Formula	Symmetry	Method	Result
K2Tl4O7	P-31m	r²SCAN	⟨V$_{Bader}$⟩(K) 20.6 Å^3; ⟨V$_{Bader}$⟩(Tl) 17.1 Å^3; ⟨V$_{Bader}$⟩(O) 15.5 Å^3
Sn$_{2}$Ga	R$\bar{3}$m	r²SCAN	⟨V$_{Bader}$⟩(Ga) 20.5 Å^3; ⟨V$_{Bader}$⟩(Sn) 26.2 Å^3
Rh$_{3}$Gd	P6$_{3}$/mmc	r²SCAN	⟨V$_{Bader}$⟩(Gd) 16.5 Å^3; ⟨V$_{Bader}$⟩(Rh) 17.5 Å^3
AgPdLa$_{2}$	P2$_{1}$/m	r²SCAN	⟨V$_{Bader}$⟩(La) 25.0 Å^3; ⟨V$_{Bader}$⟩(Pd) 29.1 Å^3; ⟨V$_{Bader}$⟩(Ag) 30.2 Å^3
SrZnBi2	Pnma	r2SCAN+rVV10	⟨V$_{Bader}$⟩(Sr) 20.6 Å^3; ⟨V$_{Bader}$⟩(Zn) 18.6 Å^3; ⟨V$_{Bader}$⟩(Bi) 39.1 Å^3
NiMg$_{3}$Y	P2$_{1}$/m	r²SCAN	⟨V$_{Bader}$⟩(Y) 18.7 Å^3; ⟨V$_{Bader}$⟩(Mg) 15.3 Å^3; ⟨V$_{Bader}$⟩(Ni) 41.5 Å^3
Sc2CoPd	P4/mmm	r²SCAN	⟨V$_{Bader}$⟩(Sc) 10.8 Å^3; ⟨V$_{Bader}$⟩(Co) 21.0 Å^3; ⟨V$_{Bader}$⟩(Pd) 24.2 Å^3
InNi$_{2}$Sc$_{6}$	Immm	r²SCAN	⟨V$_{Bader}$⟩(Sc) 15.3 Å^3; ⟨V$_{Bader}$⟩(Ni) 26.3 Å^3; ⟨V$_{Bader}$⟩(In) 39.9 Å^3